Computed values

When Mo at the Σ5 symmetric tilt grain boundary on the (310) plane with [001] tilt axis in fcc Ir (solute concentration at the boundary of 1 atom/0.94 nm²) is calculated with PBEsol (remark: only its sign in r2SCAN was checked against measurements), the Rice-Wang change in work of separation per solute atom, solute at its most stable site on either fracture surface (negative if embrittling) is 0.03 eV.
When a Nb_Zn center in ZnInGaO4 in R3m, No. 160 (ordered structure, charge state +3, phonon-carrier scattering neglected, defect concentration 1×10²⁰ cm⁻³, directionally averaged) is calculated with PBEsol (partly with r²SCAN force constants) + T-matrix and Boltzmann transport (remark: the same calculation in r2SCAN missed its lab check on dopants that give free carriers; the defect's scattering is probably a little low; the real, disordered material conducts heat much less well; probably a little high, from the phonon mesh), the reduction in lattice thermal conductivity at 300 K is 27 % and the additional thermal resistivity at 300 K is 16 m K/kW.
We ran r2SCAN on interstitial N at the coincidence interface of B20 CoSi(001) with Ru(0001) (one solute atom per 0.96 nm², matched at 5:15 surface cells, rotated by 11.6°, Ru strained by 2.5% and -1.4%) (remark: not checked against measurements; an idealized interface, with no sites tried inside the Ru; the host has moments that may be an artifact; the interface was relaxed in a higher electronic state; the conductor would break within itself first) and found that its free-surface segregation energy from an interstitial site in bulk CoSi (negative if bound) (solute on the Ru fracture surface) is -4.18 eV.
When dissociative electron capture by gaseous WF2Cl3 to give WFCl3 + F⁻ is calculated with ωB97M-V//ωB97X-D3(BJ) (remark: not checked against measurements), the reaction threshold energy from thermochemistry at 0 K is 1.18 eV.
We ran r2SCAN on Al_Ti-H_i in anatase TiO2 in I41/amd, No. 141 (charge 0, atom: O with 2 Ti at 1.90 to 1.91 Å and 1 Al at 1.91 Å, 1.9 Å from the defect) and found that its net Bader charge on O in the ground state is -1.26 e and its O Bader charge variation ΔQ with respect to the perfect lattice is -0.10 e.
We ran DD-PBE0 on the O-site N dopant in amorphous InGaZnO (In/Ga/Zn = 1/4/1) (O site originally coordinated by three Ga atoms at 1.83, 1.87 and 1.97 Å) (remark: a learned potential made the glass; not checked against measurements, and a related check on crystals missed; a single hole may be bound too weakly; one site in one model) and found that its (+1/0) donor level below the conduction band is 1.77 eV, its (0/-1) acceptor level below the conduction band is 1.83 eV, its (+1/0) donor level above the valence band is 2.36 eV and its (0/-1) acceptor level above the valence band is 2.30 eV.
We ran r²SCAN+rVV10 on an isolated slab with 5 metal-atom layers built from bulk Fm-3m HfO2 in the (111) orientation (at +3% biaxial strain, bare, held to its symmetry) (remark: not checked against measurements; keeps its phase only while its symmetry is held) and found that its E_surf (mean of both faces, relative to the equally strained crystal) is 1.61 J/m², its energy relative to the unstrained bulk monoclinic (P21/c) phase is 729.8 meV per cation, its energy relative to the most stable structure found for this film is 122 meV per cation and its absolute value of the vacuum-level discontinuity across the film is 0.00 eV.
We ran LAK ΔSCF on r²SCAN geometries on an O atom (of a hydroxyl; neighbours Zn at 1.97 Å (which has 4 O), Zn at 2.01 Å (5 O), Zn at 2.05 Å (4 O); H at 0.980 Å; 0.98 Å from the defect) at interstitial H (charge +1; as a hydroxyl; nearest metals Zn at 2.3 Å, Zn at 2.4 Å, Ga at 2.5 Å, Zn at 2.5 Å and Zn at 2.6 Å) in amorphous gallium zinc oxide with an atomic Ga:Zn ratio of 1:2 (remark: a learned potential made the glass; without the cell's charged background, about 0.2 eV higher per unit of positive charge) and found that its O 1s BE shift vs. mean O BE of the defect-free film is 1.87 eV.
We ran rev-vdW-DF2 on Ti substituting for one Ni atom at a depth of 0.5 Å in Ni/Si-terminated NiSi(111) (c > a > b cell setting, Ti does not stay on the site when relaxed) (remark: this method missed its lab check on pure metals; a host atom moved far off its site; metastable, as a structure with a displaced host atom lies lower) and found that its E_sub (Ti from Ti(s), Ni to FM Ni(s)) is 0.26 eV and its impurity segregation energy, E(this site) − E(same site type 4.0 Å deep) is -0.86 eV.
When the reaction N-H* + Ru(dmbd)(CO)3 → N-Ru(CO)3(dmbd·H)* (Ru(dmbd)(CO)3 = tricarbonyl(2,3-dimethylbutadiene)ruthenium) on AlN(0001) with 3/4 ML NH2 and 1/4 ML NH3 on the top-layer Al atoms (1.00 nm² of surface per supercell) is calculated with optB88-vdW//r²SCAN+rVV10 (remark: r2SCAN+rVV10 missed its lab check on barriers; the polar slab has an unscreened field), the energy barrier with respect to the adsorbed state is 2.57 eV and the apparent activation energy relative to the separated reactants is 1.77 eV.
When substitutional C_O in the O-enriched (+5.6 O/nm²) W(110)/m-HfO2(010)/W(110) junction (1.5 Å from the outermost atomic plane of the electrode at interface 1, coordinated by 2 Hf and 2 W, 9.4×10¹³ cm⁻²) is calculated with HSE06 (remark: one site in one model), the number of electrons the electrode gains from the defect, from Bader analysis is -0.44 and the q_B(C), the net Bader charge is -1.66 e.
When tungsten diffusion via vacancies in VN in P-6m2, No. 187 (on the V sublattice, in a pair with one V vacancy) is calculated with HSE06 on r²SCAN geometries (remark: not checked against measurements; a hybrid on so coarse a k-mesh is unreliable in a metal; activation energies built on it missed their lab check), the migration barrier E_m (∥ [001]) is 3.93 eV and the highest transition-state energy among the impurity hops, referenced to the ground-state impurity–vacancy complex is 3.93 eV.